Simulation summary

When AsEt3 adsorbed on hydroxylated α-Al2O3(0001), with 15.3 bridging OH per nm² (coverage 0.73 per nm², intact) is calculated with r²SCAN+rVV10 (remark: not checked against measurements), the adsorption energy (negative if bound) is -0.72 eV.
We ran RPBE-D3//r²SCAN+rVV10 on SiHMe3 adsorbed on α-cristobalite SiO2(101) with 4.9 single silanols per nm² (not dissociated, surface concentration 0.61E14 cm-2) (remark: the same calculation in r2SCAN+rVV10 missed its lab check) and found that its adsorption energy (negative if bound) is -0.39 eV.
When Al(CH3)2Cl on Al-terminated theta-phase CuAl2(001) with a preadsorbed chlorine density of 8.2 × 10¹⁴ atoms/cm² (simulation cell of 1.46 nm² in the surface plane) is calculated with rev-vdW-DF2 (remark: this method missed its lab check on clean surfaces; the surface itself rearranges), the adsorption energy E_ads (negative = bound) is -0.42 eV.
When ZrCl4 adsorbed on a free monolayer of WS2 (coverage 0.72 per nm², intact) is calculated with rev-vdW-DF2//r²SCAN+rVV10 (remark: not checked against measurements), the adsorption energy (negative if bound) is -0.42 eV.
When TaI5 adsorbed on Al-terminated Al3Ta(110) is calculated with rev-vdW-DF2 (remark: this method missed its lab check; some starts fell apart, so it may be short-lived), the adsorption energy E_ads (negative = bound) is -2.69 eV and the formation energy relative to Ta(s), HI(g) and H2(g) is -6.06 eV.
We ran RPBE//rev-vdW-DF2 on C2H2 on (010)-oriented NiSi with a mixed Ni/Si terminating layer (crystal axes chosen so that b < a < c) (remark: the same calculation in rev-vdW-DF2 missed its lab check) and found that its adsorption energy E_ads (negative = bound) is -2.14 eV and its ΔEf [CH4(g)/H2(g) reference] is 2.39 eV.
We ran r²SCAN+rVV10 on C2H4 adsorbed on bare Ge(100), with buckled dimers (p(2×2)) (coverage 0.78 per nm², intact) (remark: this method missed its lab check) and found that its adsorption energy (negative if bound) is -1.44 eV.
When 2,2,6,6-tetramethyl-3,5-heptanedione (enol) adsorbed on Si(100)-(2×1), with one OH and one H on each dimer, and every OH on the same side of the row (not dissociated, surface concentration 0.42E14 cm-2) is calculated with HSE06-D3//r²SCAN+rVV10 (remark: not checked against measurements), the adsorption energy (negative if bound) is -0.88 eV.
We ran rev-vdW-DF2 on Cu(111) with adsorbed WCl6 and no other surface species or termination layer (not dissociated, surface concentration 1.14E14 cm-2) (remark: the same calculation in r2SCAN+rVV10 missed its lab check) and found that its adsorption energy (negative if bound) is -1.79 eV.
We ran rev-vdW-DF2//r²SCAN+rVV10 on dicobalt hexacarbonyl tert-butylacetylene adsorbed on β-Si3N4(0001) with 6.0 F and 6.0 NH per nm² (not dissociated, surface concentration 0.67E14 cm-2) (remark: not checked against measurements) and found that its adsorption energy (negative if bound) is -0.73 eV.
When monatomic F adsorbed on the NH2- and H-covered (10-10) face of AlN (one NH2 on every outermost Al, one H on every outermost N) (coverage of 1.08 nm⁻²) is calculated with ωB97M-V//r²SCAN+rVV10 (remark: not checked against measurements), the adsorption energy (negative if bound) is -2.27 eV and the adsorption energy referenced to half a gas-phase F2 molecule is -1.45 eV.
We ran vdW-DF2 on EtCOOH adsorbed on bare Ir(111) (not dissociated, surface concentration 0.98E14 cm-2) (remark: the same calculation in r2SCAN+rVV10 missed its lab check) and found that its adsorption energy (negative if bound) is -0.57 eV.
We ran optB88-vdW//rev-vdW-DF2 on MoF3* on Mo(111) (remark: the same calculation in rev-vdW-DF2 missed its lab check) and found that its adsorption energy E_ads (negative = bound) is -6.06 eV and its formation energy relative to Mo(s), HF(g) and H2(g) is -4.89 eV.
When HfCp(NMe2)3 adsorbed on amorphous HfO2 with 6.7 OH per nm² (not dissociated, surface concentration 0.84E14 cm-2) is calculated with ωB97M-V//r²SCAN+rVV10 (remark: not checked against measurements; one small patch, and a learned potential made the glass; at best metastable, as a reacted form is lower in r2SCAN+rVV10; a bond of the surface opens), the adsorption energy (negative if bound) is -1.72 eV.
When pyrrole adsorbed on bare RuO2(110) (not dissociated, surface concentration 0.85E14 cm-2) is calculated with rev-vdW-DF2 (remark: the same calculation in r2SCAN+rVV10 missed its lab check), the adsorption energy (negative if bound) is -1.73 eV.
We ran HSE06-D3//r²SCAN+rVV10 on ZnEt2 adsorbed on bare Si0.5Ge0.5(100), with buckled dimers (p(2×2)) (not dissociated, surface concentration 0.82E14 cm-2) (remark: the same calculation in r2SCAN+rVV10 missed its lab check; one random arrangement of the alloy; at best metastable, as a reacted form is lower in r2SCAN+rVV10) and found that its adsorption energy (negative if bound) is -0.95 eV.